crystal	method	remark	result
fluorine diffusion along the Σ=13 (510)[001] symmetric tilt boundary of body-centred cubic Mo	r²SCAN	this method missed its lab check	fluorine interstitial migration energy in the [001] direction 0.51 eV; fluorine interstitial migration energy in the [1-50] direction 2.97 eV
F migration in bulk Ru	r²SCAN	this method missed its lab check	activation energy for interstitial F migration 0.55 eV